Simulation summary

crystal; space group; case; functional; remark; result; measured
gamma-TiAl; -; -3% axial strain in the [001] direction; r²SCAN; -; lowest optical-branch frequency at the BZ center (negative for an imaginary mode) 292.2 cm-1; -
RbNaMg2P2 (rubidium sodium magnesium phosphide); P4mm, No. 99; -; optB88-vdW; -; formation energy -0.7 eV atom⁻¹; -
Zn2Hg2Se3Te; P3m1, No. 156; -; TASK; -; conduction-band effective mass 0.08 m_0; -
Ag2GeSe2Te; Cmc21, No. 36; -; r²SCAN; -; hole effective mass mh* harmonically averaged over directions 0.143 m_0; -
intermetallic VWRhPt; Pmmm, No. 47; -; HSEsol; -; lowest optical-branch frequency at the BZ center (negative for an imaginary mode) 119.4 cm-1; -
ZnSc4C2S; P-6m2, No. 187; -; vdW-DF-cx; doubtful: it includes the strain energy of another functional's geometry; formation energy -0.9 eV atom⁻¹; -
ZnCd5S4Te2; P1, No. 1; -; GGA-PBEsol; -; formation energy -0.5 eV atom⁻¹; -
KCdSbI5Br; P1, No. 1; -; HISS; -; conduction-band effective mass 0.88 m_0; -
Sn2Pb4SiO8; I-4m2; -; MACE-MPA-0+D3(BJ) (machine-learned potential); doubtful: the cell and its end members may not have kept one structure; energy of mixing ΔE_mix (reference states: Sn6SiO8 and Pb6SiO8, both in space group F-43m) -12.46 meV/atom; -
WO3; P4/nmm; +4.5% shear strain between [001] and [110]; GW (G0W0 from PBE); -; calculated direct band gap 1.575 eV; unstrained WO3 (P21/c): smallest direct gap = 3.5 eV (direct optical gap, photoelectrochemical)
intermetallic Hf2WSn3; R-3m, No. 166; -; mBEEF; -; average volume per atom 20 Å^3/atom; -
ScGe (scandium germanide); Cmcm, No. 63; +3% [001]/[100] shear strain; WC; -; "density of states within about 0.2 eV of the Fermi energy 0.519 states/eV per atom; ⟨vF⟩ 4.344 10⁵ m/s"; -
MgLaCuGa2; I-4m2; -; LAK; -; density of states within about 0.2 eV of the Fermi energy 0.417 states/eV per atom; -
Cs2FBr; R-3m, No. 166; -; HSE; -; calculated direct band gap 5.567 eV; -
Ca3CdF4Cl4; Pm, No. 6; -; LDA; doubtful: it includes the strain energy of another functional's geometry; energy of mixing ΔE_mix (reference states: CdFCl and CaFCl, both in space group R-3m) -5.397 meV/atom; -
Hg8S6SeTe; R3m, No. 160; -; LDA; doubtful: it includes the strain energy of another functional's geometry; formation energy -0.2 eV atom⁻¹; -
Cd2Hg3S3Se2; Imm2, No. 44; -; optB88-vdW; doubtful: it includes the strain energy of another functional's geometry; formation energy -0.4 eV atom⁻¹; -
SrSn4Se5 (strontium tin selenide); Immm, No. 71; -3% axial strain in the [010] direction; r²SCAN; -; "unit cell dimension a 4.316 Å; b 5.895 Å; lattice parameter c 21.61 Å; mass density 5.784 g cm⁻³; avg. NN distance rNN 2.948 Å; smallest first-neighbour distance of strontium 2.947 Å"; -
intermetallic Zr4PdPt; P4/mmm, No. 123; -; GGA-PBEsol; -; formation energy -0.6 eV atom⁻¹; -
intermetallic Nb6IrSn; Pm-3, No. 200; -; r²SCAN; doubtful; "electron-phonon interaction constant lambda 1.411; conduction-electron mean free path at 300 K 1.190 nm"; -
intermetallic WRu2Zn; Fm-3m, No. 225; at 10 GPa; r²SCAN; -; lowest optical-branch frequency at the BZ center (negative for an imaginary mode) 154.9 cm-1; -
intermetallic Ca2Pt3Au; R-3m, No. 166; -; PET-OMat-S (machine-learned potential); -; "arithmetic mean of the Voigt and Reuss shear moduli 45.80 GPa; E_Hill 121.1 GPa; c11 185.9 GPa; c12 80.83 GPa; c13 75.42 GPa; c33 182.4 GPa"; -
ZrSSe; Pnma, No. 62; -; GGA-PBEsol; -; elastic Debye temperature θD 310.1 K; -
Cd2Be2STe3; P3m1; -; r²SCAN; -; average volume per atom 27 Å^3/atom; -